With PET-OMAD-S (machine-learned potential), we obtain for MgSc3N (space group Pm-3m) a Hill-averaged shear modulus G<sub>H</sub> of 60.45 GPa, a VRH Young's modulus of 149.3 GPa, a C<sub>11</sub> of 155.9 GPa, a C<sub>12</sub> of 62.93 GPa, a C<sub>44</sub> of 72.04 GPa and a Poisson's ratio (Voigt–Reuss–Hill average) of 0.235.